Relaxed structures from a DFT study of Si on Pt's site at the intrinsic stacking fault on (111) in Pt (Fm-3m)

They can include metastable forms and reference structures, such as a clean host or a free molecule. Learned potentials proposed many of the starting structures, and made any amorphous part.

A guest at one site (Pt131Si), relaxed in r2SCAN with the slip held:
132
Lattice="8.3613 -4.8274 0 0 9.6548 0 0 0 25.1164" pbc="T T T"
Pt 5.576 -3.22 2.237
Pt 1.394 -0.802 2.25
Pt 4.18 -0.804 2.242
Pt 6.97 -0.806 2.237
Pt 0.002 1.608 2.25
Pt 2.785 1.608 2.25
Pt 5.572 1.608 2.237
Pt 1.394 4.022 2.242
Pt 4.178 4.022 2.237
Pt 6.968 4.023 2.242
Pt 0 6.439 2.237
Pt 2.787 6.439 2.237
Pt 6.972 -4.023 4.527
Pt 2.785 -1.605 4.527
Pt 5.573 -1.609 4.51
Pt 1.394 0.805 4.55
Pt 4.177 0.804 4.527
Pt 6.968 0.805 4.51
Pt 0.002 3.215 4.527
Pt 2.785 3.215 4.527
Pt 5.575 3.219 4.51
Pt 1.394 5.631 4.51
Pt 4.181 5.632 4.51
Pt 0.002 8.049 4.527
Pt 4.187 -2.416 6.786
Pt 6.973 -2.417 6.795
Pt 0 0 6.831
Pt 2.787 0 6.831
Pt 5.579 -0.004 6.786
Pt 1.394 2.413 6.831
Pt 4.176 2.411 6.795
Pt 6.962 2.411 6.786
Pt 0.001 4.834 6.786
Pt 2.786 4.834 6.786
Pt 5.569 4.823 6.786
Pt 1.394 7.247 6.795
Pt 1.394 -0.772 9.123
Pt 4.21 -0.822 9.056
Pt 6.992 -0.812 9.058
Pt 0.028 1.593 9.123
Pt 2.759 1.593 9.123
Pt 5.556 1.592 9.058
Pt 8.355 1.634 9.058
Pt 4.156 4.015 9.058
Pt 6.938 4.006 9.056
Pt 1.394 4.057 9.056
Pt 5.593 6.419 9.058
Pt 2.793 6.461 9.058
Pt 5.595 -1.621 11.347
Pt 6.968 0.805 11.346
Pt 5.554 3.206 11.347
Pt 4.181 5.632 11.346
Pt 1.394 5.656 11.347
Pt 7.025 -4.04 11.35
Pt 2.773 -1.551 11.35
Pt 4.123 0.787 11.35
Pt 0.044 3.177 11.35
Pt 2.743 3.177 11.35
Pt 0.014 8.104 11.35
Si 1.394 0.805 11.531
Pt 1.394 -0.798 13.621
Pt 0.006 1.606 13.621
Pt 2.781 1.606 13.621
Pt 4.201 -0.817 13.681
Pt 6.976 -0.804 13.675
Pt 5.571 1.602 13.675
Pt 8.357 1.616 13.675
Pt 1.394 4.047 13.681
Pt 4.173 4.023 13.675
Pt 6.947 4.011 13.681
Pt 2.791 6.443 13.675
Pt 5.578 6.429 13.675
Pt 6.974 -4.024 15.969
Pt 2.786 -1.603 15.969
Pt 5.578 -1.612 15.981
Pt 1.394 0.805 15.951
Pt 4.175 0.803 15.969
Pt 6.968 0.805 15.981
Pt 0.004 3.214 15.969
Pt 2.783 3.214 15.969
Pt 5.57 3.216 15.981
Pt 1.394 5.637 15.981
Pt 4.181 5.632 15.981
Pt 0.002 8.051 15.969
Pt 4.182 -2.414 18.249
Pt 6.971 -2.415 18.242
Pt 0 0 18.237
Pt 2.787 0 18.237
Pt 5.576 -0.001 18.249
Pt 1.394 2.414 18.237
Pt 4.178 2.412 18.242
Pt 6.966 2.413 18.249
Pt 0 4.829 18.249
Pt 2.787 4.829 18.249
Pt 5.573 4.826 18.249
Pt 1.394 7.244 18.242
Pt 5.577 -3.22 20.521
Pt 1.394 -0.803 20.516
Pt 4.181 -0.805 20.521
Pt 6.97 -0.806 20.521
Pt 0.001 1.608 20.516
Pt 2.786 1.608 20.516
Pt 5.572 1.608 20.521
Pt 1.394 4.023 20.521
Pt 4.178 4.021 20.521
Pt 6.967 4.023 20.521
Pt 0 6.439 20.521
Pt 2.787 6.439 20.521
Pt 6.969 -4.024 22.8
Pt 2.787 -1.607 22.8
Pt 5.575 -1.61 22.799
Pt 1.394 0.805 22.801
Pt 4.179 0.804 22.8
Pt 6.968 0.805 22.798
Pt 0.002 3.217 22.8
Pt 2.786 3.217 22.8
Pt 5.573 3.218 22.799
Pt 1.394 5.633 22.799
Pt 4.181 5.632 22.798
Pt 0 8.048 22.8
Pt 4.181 -2.414 25.076
Pt 6.969 -2.415 25.078
Pt 0 0 25.084
Pt 2.787 0 25.084
Pt 5.575 -0.001 25.076
Pt 1.394 2.413 25.084
Pt 4.179 2.413 25.078
Pt 6.967 2.414 25.076
Pt 0 4.828 25.076
Pt 2.787 4.828 25.076
Pt 5.574 4.827 25.076
Pt 1.394 7.243 25.078

A guest at one site (Pt131Si), relaxed in r2SCAN with the slip held:
132
Lattice="8.3613 -4.8274 0 0 9.6548 0 0 0 25.1164" pbc="T T T"
Pt 5.577 -3.218 2.235
Pt 1.394 -0.805 2.248
Pt 4.179 -0.805 2.243
Pt 6.967 -0.804 2.231
Pt 0.002 1.608 2.239
Pt 2.785 1.608 2.239
Pt 5.571 1.61 2.235
Pt 8.36 1.611 2.234
Pt 1.394 4.021 2.226
Pt 4.181 4.024 2.231
Pt 6.969 4.023 2.243
Pt 2.788 6.438 2.234
Pt 6.972 -4.022 4.518
Pt 5.569 -1.606 4.509
Pt 8.36 -1.609 4.508
Pt 1.394 0.805 4.531
Pt 4.177 0.805 4.518
Pt 6.965 0.805 4.507
Pt 2.788 3.218 4.508
Pt 5.579 3.222 4.509
Pt 1.394 5.625 4.497
Pt 4.183 5.633 4.507
Pt 0.005 8.045 4.524
Pt 2.782 8.045 4.524
Pt 6.964 -2.412 6.774
Pt 2.782 -0.01 6.816
Pt 5.568 -0.001 6.79
Pt 8.359 0.009 6.776
Pt 1.394 2.421 6.785
Pt 4.184 2.415 6.774
Pt 6.963 2.41 6.787
Pt 2.79 4.837 6.776
Pt 5.58 4.827 6.79
Pt 1.394 7.24 6.799
Pt 4.185 7.238 6.787
Pt 0.005 9.645 6.816
Pt 6.974 -0.808 9.048
Pt 1.394 4.049 9.04
Pt 4.175 4.019 9.048
Pt 5.636 -3.24 9.066
Pt 1.394 -0.782 9.144
Pt 4.196 -0.819 9.075
Pt 0.041 1.629 9.055
Pt 2.746 1.629 9.055
Pt 5.513 1.588 9.066
Pt 8.333 1.604 9.054
Pt 6.952 4.009 9.075
Pt 2.816 6.431 9.054
Pt 6.767 0.827 11.344
Pt 1.394 5.684 11.335
Pt 4.381 5.654 11.344
Pt 7.376 -3.961 11.371
Pt 5.596 -1.588 11.35
Si 1.394 0.377 11.372
Pt 3.772 0.867 11.371
Pt 8.319 3.136 11.356
Pt 5.552 3.239 11.35
Pt 0.016 3.383 11.35
Pt 2.771 3.383 11.35
Pt 2.83 7.964 11.356
Pt 1.394 -0.765 13.599
Pt 4.204 -0.805 13.671
Pt 6.979 -0.818 13.681
Pt 0.001 1.63 13.718
Pt 2.786 1.63 13.718
Pt 5.576 1.593 13.674
Pt 1.394 4.014 13.679
Pt 4.17 4.009 13.681
Pt 6.945 4.023 13.671
Pt 0.001 6.43 13.672
Pt 2.786 6.43 13.672
Pt 5.573 6.421 13.674
Pt 2.789 -1.6 15.964
Pt 5.584 -1.611 15.98
Pt 1.394 0.791 15.99
Pt 4.193 0.797 15.991
Pt 6.978 0.809 15.981
Pt 0.008 3.216 15.994
Pt 2.779 3.216 15.994
Pt 5.565 3.216 15.98
Pt 8.36 3.228 15.964
Pt 1.394 5.641 15.974
Pt 4.171 5.637 15.981
Pt 6.955 5.624 15.991
Pt 0.003 4.832 18.249
Pt 2.784 4.832 18.249
Pt 1.394 7.248 18.239
Pt 4.186 -2.412 18.253
Pt 6.97 -2.416 18.256
Pt 2.791 -0.006 18.252
Pt 5.581 0 18.254
Pt 1.394 2.408 18.258
Pt 4.178 2.412 18.256
Pt 6.962 2.416 18.253
Pt 5.567 4.827 18.254
Pt 8.357 4.822 18.252
Pt 5.577 -3.218 20.528
Pt 4.183 -0.806 20.528
Pt 6.97 -0.803 20.523
Pt 0.001 1.606 20.526
Pt 2.786 1.606 20.526
Pt 5.571 1.609 20.528
Pt 1.394 4.025 20.519
Pt 4.178 4.024 20.523
Pt 6.966 4.021 20.528
Pt 0 6.44 20.52
Pt 2.788 6.44 20.52
Pt 1.394 8.847 20.525
Pt 6.97 -4.024 22.804
Pt 2.787 -1.61 22.805
Pt 5.576 -1.608 22.803
Pt 1.394 0.802 22.805
Pt 4.178 0.803 22.804
Pt 6.967 0.806 22.798
Pt 0.002 3.218 22.797
Pt 2.785 3.218 22.797
Pt 5.572 3.219 22.803
Pt 1.394 5.634 22.794
Pt 4.181 5.633 22.798
Pt 0 8.045 22.805
Pt 4.183 -2.414 25.078
Pt 6.97 -2.413 25.076
Pt 2.786 -0.002 25.084
Pt 5.572 0.001 25.076
Pt 8.36 0.002 25.069
Pt 1.394 2.414 25.077
Pt 4.178 2.415 25.076
Pt 6.966 2.414 25.078
Pt 2.788 4.829 25.069
Pt 5.577 4.828 25.076
Pt 1.394 7.24 25.079
Pt 0.001 9.652 25.084

A guest at one site (Pt131Si), relaxed in r2SCAN with the slip held:
132
Lattice="8.3613 -4.8274 0 0 9.6548 0 0 0 25.1164" pbc="T T T"
Pt 5.574 -3.218 2.24
Pt 6.967 -0.803 2.237
Pt 6.969 4.024 2.237
Pt 0 6.437 2.24
Pt 2.787 6.435 2.236
Pt 1.395 -0.801 2.251
Pt 4.179 -0.801 2.251
Pt 0.003 1.609 2.252
Pt 2.787 1.609 2.274
Pt 5.571 1.609 2.252
Pt 1.396 4.019 2.253
Pt 4.179 4.019 2.253
Pt 2.787 -1.604 4.526
Pt 5.583 -1.612 4.519
Pt 6.975 0.799 4.519
Pt 0.005 3.216 4.528
Pt 5.569 3.216 4.528
Pt 8.352 3.216 4.519
Pt 1.395 5.641 4.519
Pt 4.179 5.641 4.519
Pt 6.961 5.627 4.519
Pt 1.392 0.804 4.557
Pt 4.182 0.804 4.557
Pt 2.787 3.219 4.559
Pt 4.187 -2.383 6.798
Pt 6.993 -2.433 6.799
Pt 2.787 0.037 6.85
Pt 5.603 -0.016 6.791
Pt 6.943 2.394 6.799
Pt 0.029 4.818 6.8
Pt 5.545 4.818 6.8
Pt 8.332 4.811 6.791
Pt 2.787 4.861 6.79
Pt 1.387 7.272 6.798
Pt 1.428 2.393 6.854
Pt 4.146 2.393 6.854
Pt 5.575 -3.218 9.05
Pt 0 6.437 9.05
Pt 1.417 -0.759 9.057
Pt 4.157 -0.759 9.057
Pt 6.974 -0.808 9.053
Pt 0.052 1.607 9.058
Pt 5.522 1.607 9.058
Pt 1.421 3.981 9.057
Pt 4.153 3.981 9.057
Pt 6.961 4.019 9.053
Pt 2.787 6.445 9.052
Si 2.787 1.602 9.206
Pt 6.979 -4.008 11.342
Pt 5.555 -1.605 11.342
Pt 1.407 0.813 11.31
Pt 4.167 0.813 11.31
Pt 6.956 0.82 11.342
Pt 2.787 3.201 11.307
Pt 1.388 5.614 11.341
Pt 4.187 5.614 11.341
Pt 0.019 8.05 11.342
Pt 8.337 -1.595 11.36
Pt 5.598 3.232 11.36
Pt 2.787 8.017 11.36
Pt 5.574 -3.219 13.674
Pt 1.394 -0.802 13.678
Pt 4.18 -0.802 13.678
Pt 6.967 -0.805 13.682
Pt 0.002 1.608 13.679
Pt 2.787 1.61 13.665
Pt 5.572 1.608 13.679
Pt 1.395 4.022 13.678
Pt 4.179 4.022 13.678
Pt 6.969 4.022 13.682
Pt 0 6.436 13.674
Pt 2.787 6.436 13.682
Pt 6.97 -4.021 15.98
Pt 5.571 -1.608 15.98
Pt 8.36 -1.608 15.984
Pt 1.396 0.806 15.978
Pt 4.178 0.806 15.978
Pt 6.966 0.806 15.98
Pt 2.787 3.216 15.978
Pt 5.576 3.219 15.984
Pt 1.393 5.629 15.98
Pt 4.181 5.629 15.98
Pt 0.003 8.047 15.98
Pt 2.787 8.044 15.984
Pt 2.787 0 18.25
Pt 4.181 -2.414 18.25
Pt 6.968 -2.414 18.25
Pt 0 0 18.252
Pt 5.574 0 18.252
Pt 1.394 2.413 18.25
Pt 4.18 2.413 18.25
Pt 6.968 2.414 18.25
Pt 0 4.828 18.25
Pt 2.787 4.827 18.252
Pt 5.574 4.828 18.25
Pt 1.393 7.241 18.25
Pt 5.574 -3.218 20.522
Pt 1.393 -0.803 20.526
Pt 4.181 -0.803 20.526
Pt 6.97 -0.805 20.525
Pt 0.001 1.608 20.527
Pt 2.787 1.609 20.528
Pt 5.573 1.608 20.527
Pt 1.395 4.022 20.527
Pt 4.179 4.022 20.527
Pt 6.966 4.022 20.525
Pt 0 6.437 20.522
Pt 2.787 6.438 20.524
Pt 6.967 -4.023 22.803
Pt 2.787 -1.607 22.803
Pt 5.575 -1.609 22.803
Pt 1.393 0.805 22.811
Pt 4.181 0.805 22.811
Pt 6.969 0.804 22.803
Pt 0.001 3.218 22.805
Pt 2.787 3.218 22.812
Pt 5.573 3.218 22.805
Pt 1.394 5.633 22.803
Pt 4.18 5.633 22.803
Pt -0.001 8.046 22.803
Pt 4.181 -2.412 25.08
Pt 6.969 -2.415 25.081
Pt 0 0 25.085
Pt 2.787 0.002 25.091
Pt 5.574 0 25.085
Pt 1.395 2.412 25.092
Pt 4.179 2.412 25.092
Pt 6.967 2.413 25.081
Pt 0.002 4.827 25.081
Pt 2.787 4.826 25.086
Pt 5.572 4.827 25.081
Pt 1.393 7.243 25.08

A guest at one site (Pt131Si), relaxed in r2SCAN with the slip held:
132
Lattice="8.3613 -4.8274 0 0 9.6548 0 0 0 25.1164" pbc="T T T"
Pt 5.579 -3.221 2.249
Pt 4.188 -0.81 2.238
Pt 6.969 -0.796 2.238
Pt 2.782 1.606 2.248
Pt 5.566 1.606 2.238
Pt 1.392 4.031 2.238
Pt 4.173 4.017 2.238
Pt 0 6.442 2.248
Pt 2.795 6.433 2.238
Pt 1.395 -0.805 2.275
Pt 0 1.61 2.275
Pt 6.966 4.022 2.275
Pt 2.818 -1.627 4.514
Pt 5.602 -1.617 4.526
Pt 4.16 0.785 4.526
Pt 6.962 0.834 4.526
Pt 2.759 3.209 4.526
Pt 5.543 3.201 4.514
Pt -0.001 3.253 4.514
Pt 4.201 5.612 4.525
Pt 1.4 5.66 4.525
Pt 1.362 0.787 4.577
Pt 6.998 5.613 4.577
Pt 0 8.082 4.576
Pt 6.991 -2.455 6.785
Pt 4.18 -2.413 6.788
Pt 2.738 0.002 6.786
Pt 5.574 0.001 6.788
Pt 1.369 2.374 6.786
Pt 4.181 2.414 6.788
Pt 6.992 2.457 6.786
Pt 0 4.827 6.787
Pt 2.786 4.828 6.788
Pt 5.619 4.829 6.787
Pt 1.37 7.282 6.786
Si 0.006 9.645 6.813
Pt 1.364 -0.788 8.993
Pt 4.16 -0.784 9.044
Pt 6.962 -0.833 9.044
Pt 0 1.573 8.99
Pt 5.602 1.618 9.044
Pt 1.4 3.994 9.045
Pt 4.201 4.044 9.045
Pt 6.998 4.041 8.992
Pt 2.759 6.445 9.045
Pt 5.544 -3.2 9.054
Pt 2.817 1.627 9.055
Pt 8.36 1.573 9.055
Pt 6.968 -4.024 11.314
Pt 2.795 -1.613 11.342
Pt 1.392 0.805 11.314
Pt -0.001 3.226 11.342
Pt 5.567 3.214 11.343
Pt 0 8.047 11.314
Pt 5.577 -1.608 11.354
Pt 4.18 0.802 11.354
Pt 6.965 0.807 11.354
Pt 2.784 3.219 11.354
Pt 1.396 5.634 11.354
Pt 4.181 5.629 11.354
Pt 5.581 -3.222 13.675
Pt 1.394 -0.804 13.661
Pt 4.184 -0.808 13.684
Pt 6.97 -0.801 13.685
Pt 0 1.608 13.661
Pt 2.781 1.606 13.676
Pt 5.57 1.609 13.685
Pt 1.391 4.027 13.685
Pt 4.178 4.019 13.685
Pt 6.968 4.023 13.661
Pt 0 6.444 13.676
Pt 2.791 6.436 13.685
Pt 6.969 -4.023 15.973
Pt 2.783 -1.606 15.978
Pt 5.573 -1.61 15.982
Pt 1.392 0.804 15.973
Pt 4.181 0.806 15.982
Pt 6.97 0.804 15.982
Pt 0 3.213 15.979
Pt 2.789 3.217 15.982
Pt 5.579 3.221 15.978
Pt 1.392 5.631 15.982
Pt 4.18 5.634 15.982
Pt 0 8.047 15.973
Pt 4.18 -2.413 18.248
Pt 6.968 -2.415 18.249
Pt 0 0 18.246
Pt 2.786 0 18.248
Pt 5.575 0 18.249
Pt 1.393 2.412 18.249
Pt 4.182 2.414 18.249
Pt 6.969 2.415 18.249
Pt 0 4.826 18.248
Pt 2.787 4.827 18.249
Pt 5.576 4.827 18.249
Pt 1.393 7.242 18.248
Pt 5.575 -3.219 20.523
Pt 1.393 -0.804 20.527
Pt 4.181 -0.805 20.522
Pt 6.968 -0.804 20.522
Pt 0 1.608 20.528
Pt 2.786 1.609 20.523
Pt 5.574 1.61 20.522
Pt 1.393 4.023 20.522
Pt 4.181 4.022 20.522
Pt 6.968 4.023 20.528
Pt 0 6.437 20.523
Pt 2.787 6.437 20.522
Pt 6.969 -4.023 22.81
Pt 2.787 -1.609 22.804
Pt 5.576 -1.609 22.8
Pt 1.392 0.804 22.81
Pt 4.18 0.803 22.8
Pt 6.968 0.806 22.8
Pt 0 3.218 22.805
Pt 2.785 3.218 22.8
Pt 5.575 3.219 22.804
Pt 1.394 5.634 22.8
Pt 4.182 5.631 22.8
Pt 0 8.047 22.81
Pt 4.18 -2.413 25.072
Pt 6.97 -2.417 25.088
Pt 0 0 25.107
Pt 2.783 0 25.087
Pt 5.575 0 25.077
Pt 1.391 2.41 25.088
Pt 4.181 2.414 25.073
Pt 6.969 2.417 25.088
Pt 0 4.827 25.073
Pt 2.787 4.827 25.077
Pt 5.577 4.827 25.088
Pt 1.392 7.245 25.087

A guest at one site (Pt131Si), relaxed in r2SCAN with the slip held:
132
Lattice="8.3613 -4.8274 0 0 9.6548 0 0 0 25.1164" pbc="T T T"
Pt 2.787 0.034 0.022
Pt 1.423 2.396 0.019
Pt 4.151 2.397 0.027
Pt 5.574 -3.215 2.238
Pt 1.416 -0.766 2.236
Pt 4.156 -0.76 2.237
Pt 6.969 -0.805 2.237
Pt 0.049 1.608 2.235
Si 2.778 1.605 2.229
Pt 5.528 1.611 2.239
Pt 1.421 3.978 2.235
Pt 4.16 3.986 2.238
Pt 6.969 4.023 2.237
Pt 0 6.434 2.237
Pt 2.786 6.436 2.237
Pt 1.424 0.821 4.45
Pt 2.788 3.183 4.45
Pt 6.989 -4.002 4.503
Pt 5.545 -1.599 4.505
Pt 8.33 -1.592 4.514
Pt 4.15 0.823 4.452
Pt 6.946 0.825 4.505
Pt 5.605 3.237 4.515
Pt 1.387 5.601 4.503
Pt 4.188 5.605 4.505
Pt 2.786 8.01 4.514
Pt 0.028 8.052 4.504
Pt 2.786 -0.001 6.75
Pt 1.393 2.414 6.748
Pt 4.182 2.415 6.75
Pt 6.96 -2.407 6.786
Pt 0.007 0.004 6.774
Pt 5.567 0.005 6.777
Pt 8.352 0.002 6.786
Pt 6.975 2.42 6.787
Pt 2.787 4.819 6.775
Pt 5.584 4.832 6.787
Pt 1.395 7.23 6.786
Pt 4.178 7.232 6.787
Pt 1.395 -0.801 9.042
Pt 4.178 -0.801 9.044
Pt 0.004 1.609 9.042
Pt 2.788 1.609 9.026
Pt 5.57 1.609 9.044
Pt 1.396 4.019 9.042
Pt 4.179 4.02 9.043
Pt 5.574 -3.217 9.054
Pt 6.969 -0.805 9.058
Pt 6.967 4.023 9.057
Pt -0.001 6.436 9.054
Pt 2.787 6.438 9.058
Pt 1.393 0.804 11.344
Pt 4.181 0.804 11.346
Pt 0.003 3.217 11.35
Pt 2.787 3.219 11.344
Pt 2.787 -1.605 11.35
Pt 5.577 -1.609 11.353
Pt 6.969 0.802 11.353
Pt 5.571 3.216 11.35
Pt 8.359 3.218 11.352
Pt 1.395 5.635 11.352
Pt 4.18 5.634 11.352
Pt 6.966 5.63 11.351
Pt 5.574 -3.218 13.683
Pt 1.395 -0.804 13.681
Pt 4.179 -0.804 13.683
Pt 6.966 -0.804 13.684
Pt 0.001 1.61 13.681
Pt 2.787 1.609 13.681
Pt 5.573 1.61 13.683
Pt 1.393 4.021 13.682
Pt 4.181 4.021 13.682
Pt 6.97 4.024 13.682
Pt 0 6.437 13.684
Pt 2.787 6.435 13.683
Pt 6.969 -4.022 15.981
Pt 2.787 -1.61 15.984
Pt 5.573 -1.608 15.983
Pt 1.395 0.805 15.987
Pt 4.179 0.806 15.989
Pt 6.966 0.805 15.983
Pt 0 3.218 15.983
Pt 2.788 3.217 15.988
Pt 5.575 3.219 15.984
Pt 1.394 5.63 15.982
Pt 4.181 5.631 15.982
Pt 0.001 8.046 15.982
Pt 6.969 -2.415 18.25
Pt 5.573 4.827 18.25
Pt 1.393 7.242 18.25
Pt 4.181 -2.412 18.25
Pt 0.001 0 18.252
Pt 2.787 0.001 18.26
Pt 5.573 0.001 18.255
Pt 1.395 2.413 18.259
Pt 4.18 2.413 18.261
Pt 6.967 2.412 18.25
Pt 0.002 4.826 18.25
Pt 2.787 4.826 18.253
Pt 5.574 -3.218 20.522
Pt 1.395 -0.802 20.532
Pt 4.178 -0.801 20.534
Pt 6.966 -0.804 20.518
Pt 0.004 1.609 20.532
Pt 5.571 1.61 20.535
Pt 1.396 4.019 20.533
Pt 4.179 4.02 20.534
Pt 6.969 4.024 20.518
Pt 0 6.436 20.522
Pt 2.787 6.434 20.518
Pt 2.787 1.609 20.552
Pt 2.787 -1.602 22.811
Pt 5.582 -1.612 22.801
Pt 1.392 0.803 22.836
Pt 4.182 0.805 22.838
Pt 6.975 0.799 22.802
Pt 0.006 3.215 22.81
Pt 2.788 3.22 22.837
Pt 5.568 3.215 22.812
Pt 8.352 3.215 22.8
Pt 1.395 5.64 22.8
Pt 4.179 5.642 22.801
Pt 6.961 5.627 22.8
Pt 4.187 -2.385 25.087
Pt 6.989 -2.434 25.086
Pt 5.605 -0.017 25.077
Pt 6.947 2.394 25.087
Pt 0.028 4.818 25.087
Pt 5.547 4.82 25.086
Pt 8.331 4.809 25.074
Pt 2.788 4.863 25.076
Pt 1.386 7.268 25.085

A guest at one site (Pt131Si), relaxed in r2SCAN with the slip held:
132
Lattice="8.3613 -4.8274 0 0 9.6548 0 0 0 25.1164" pbc="T T T"
Pt 5.545 -3.2 2.237
Pt 4.159 -0.785 2.226
Pt 6.962 -0.831 2.226
Pt 0 1.574 2.172
Pt 2.816 1.626 2.235
Pt 5.601 1.618 2.227
Pt 1.401 3.995 2.225
Pt 4.202 4.042 2.227
Pt 6.997 4.04 2.178
Pt 0.001 6.402 2.237
Pt 2.761 6.444 2.227
Pt 1.363 8.867 2.174
Pt 6.967 -4.021 4.478
Pt 2.781 -1.606 4.502
Pt 5.565 -1.605 4.513
Pt 1.394 0.805 4.476
Pt 4.187 0.811 4.512
Pt 6.97 0.796 4.513
Pt 0 3.211 4.502
Pt 2.796 3.221 4.512
Pt 5.58 3.221 4.504
Pt 1.392 5.622 4.513
Pt 4.174 5.638 4.513
Pt 0 8.044 4.478
Pt 4.183 -2.415 6.79
Pt 6.97 -2.416 6.775
Pt 0 0 6.757
Pt 2.783 0 6.775
Pt 5.574 0.001 6.786
Pt 1.391 2.411 6.775
Pt 4.179 2.413 6.791
Pt 6.97 2.417 6.777
Pt 0 4.83 6.791
Pt 2.788 4.827 6.786
Pt 5.578 4.827 6.776
Pt 1.393 7.244 6.776
Pt 5.577 -3.22 9.05
Pt 1.393 -0.804 9.044
Pt 0 1.608 9.043
Pt 2.784 1.608 9.049
Pt 6.969 4.024 9.045
Pt 4.18 -0.804 9.052
Pt 6.968 -0.805 9.052
Pt 5.575 1.61 9.053
Pt 1.393 4.022 9.052
Pt 4.182 4.023 9.053
Pt 0 6.439 9.05
Pt 2.787 6.437 9.053
Pt 6.969 -4.023 11.349
Pt 1.393 0.804 11.348
Pt 0 8.047 11.349
Pt 2.789 -1.61 11.354
Pt 5.576 -1.609 11.352
Pt 4.18 0.803 11.352
Pt 6.967 0.806 11.352
Pt 0 3.22 11.353
Pt 2.786 3.218 11.352
Pt 5.573 3.217 11.354
Pt 1.394 5.634 11.352
Pt 4.182 5.631 11.352
Pt 5.573 -3.218 13.682
Pt 1.392 -0.804 13.687
Pt 4.18 -0.803 13.684
Pt 6.968 -0.806 13.684
Pt 0 1.608 13.686
Pt 2.789 1.61 13.682
Pt 5.576 1.609 13.684
Pt 1.394 4.022 13.684
Pt 4.182 4.024 13.684
Pt 6.969 4.023 13.687
Pt 0 6.435 13.682
Pt 2.786 6.437 13.684
Pt 6.969 -4.023 15.992
Pt 2.785 -1.608 15.986
Pt 5.575 -1.609 15.983
Pt 1.392 0.804 15.992
Pt 4.18 0.805 15.983
Pt 6.968 0.806 15.983
Pt 0 3.215 15.986
Pt 2.786 3.217 15.983
Pt 5.577 3.22 15.987
Pt 1.394 5.633 15.983
Pt 4.182 5.632 15.983
Pt 0.001 8.047 15.992
Pt 4.179 -2.412 18.245
Pt 5.574 0.001 18.249
Pt 4.182 2.415 18.246
Pt 0 4.825 18.245
Pt 2.787 4.827 18.25
Pt 6.969 -2.417 18.26
Pt 0 0 18.279
Pt 2.784 0.001 18.26
Pt 1.392 2.41 18.26
Pt 6.97 2.417 18.26
Pt 5.578 4.828 18.261
Pt 1.392 7.244 18.26
Pt 5.581 -3.222 20.533
Pt 4.188 -0.81 20.523
Pt 6.969 -0.796 20.523
Pt 2.781 1.606 20.533
Pt 5.565 1.606 20.523
Pt 1.392 4.032 20.522
Pt 4.174 4.017 20.523
Pt 0 6.443 20.533
Pt 2.796 6.434 20.523
Pt 1.395 -0.806 20.558
Pt 0 1.61 20.558
Pt 6.966 4.022 20.559
Pt 2.817 -1.627 22.799
Pt 5.601 -1.616 22.809
Pt 4.159 0.786 22.809
Pt 6.96 0.833 22.81
Pt 2.76 3.21 22.809
Pt 5.545 3.202 22.8
Pt 0 3.253 22.799
Pt 4.202 5.613 22.81
Pt 1.4 5.659 22.809
Pt 6.999 -4.039 22.862
Pt 1.363 0.787 22.861
Pt 0 8.079 22.86
Pt 6.991 -2.452 25.076
Pt 4.181 -2.414 25.076
Pt 2.738 0 25.075
Pt 5.574 0.002 25.076
Pt 1.37 2.372 25.075
Pt 4.181 2.414 25.076
Pt 6.994 2.457 25.077
Pt 0 4.828 25.076
Pt 2.789 4.827 25.076
Pt 5.625 4.829 25.078
Si 8.352 4.821 25.079
Pt 1.371 7.281 25.076
